With TASK, we obtain for oxygen vacancy near the a-Al2O3/a-In3GaZn2O8 interface (distance to interface 2 = 0.6 Å, in a-In3GaZn2O8, nearest neighbors 1 × Al, 1 × Ga, 1 × In) (remark: one site in one model; shallow levels aren't counted; a lower structure may be missing) a stable charge state at the a-In3GaZn2O8 VBM of 2 e and a q(EF = E_CBM), a-In3GaZn2O8 of 0.00 e.